First-principles data

Q: What does DFT-r2SCAN give for an excess hydrogen atom in a-TaC (in one cell, at the highest saddle of the easiest endless path, with nearby atoms C 1.76, Ta 1.83, Ta 1.92 Å away) (remark: a learned potential made the glass)?
A: The imaginary vibrational wavenumber of the hydrogen atom in a frozen host matrix, lowest of three modes is 677 cm^-1, the middle of the three H normal-mode frequencies in a rigid host is 1002 cm^-1 and the highest of the three H vibrational frequencies with host atoms fixed is 1494 cm^-1.

Task: estimate the DFT-r2SCAN result for an excess hydrogen atom in a-Ru80P20 (one simulation box, energy maximum along the lowest-barrier percolating route, surrounded by Ru at 1.69, 1.71 and 1.75 Å) (remark: a learned potential made the glass).
Answer: imaginary vibrational wavenumber of the hydrogen atom in a frozen host matrix, lowest of three modes 661 cm^-1, middle of the three H normal-mode frequencies in a rigid host 1312 cm^-1 and highest of the three H vibrational frequencies with host atoms fixed 1862 cm^-1